Calculated properties

ordered Hg0.5Cd0.5Te (Pnma) | r2SCAN+rVV10 | single-crystal elastic constant C44: 3.7 GPa | single-crystal elastic constant C55: 0.3 GPa | single-crystal elastic constant C66: 2.2 GPa
Bi2AsSe (R-3m) | r2SCAN+rVV10 | single-crystal elastic constant C11: 88.3 GPa | single-crystal elastic constant C12: 45.4 GPa | single-crystal elastic constant C13: 60.4 GPa | single-crystal elastic constant C33: 111 GPa | single-crystal elastic constant C44: 33.6 GPa | single-crystal elastic constant C14: 26.3 GPa
LaPt3Ge (P4mm) | r²SCAN | single-crystal elastic constant C11: 207 GPa | single-crystal elastic constant C12: 94.6 GPa | single-crystal elastic constant C13: 114 GPa | single-crystal elastic constant C33: 219 GPa | single-crystal elastic constant C44: 57.8 GPa | single-crystal elastic constant C66: 54.5 GPa
CaV2O5 (Pmmn) | r2SCAN+U | single-crystal elastic constant C44: 39.8 GPa | single-crystal elastic constant C55: 47.1 GPa | single-crystal elastic constant C66: 90.2 GPa